First-principles data

* NiCu3Ag2 (P-3m1), +2% uniaxial strain along [0001]: PET-OMAD-S (machine-learned potential) (remark: without LO-TO splitting) top optical phonon 259 cm⁻¹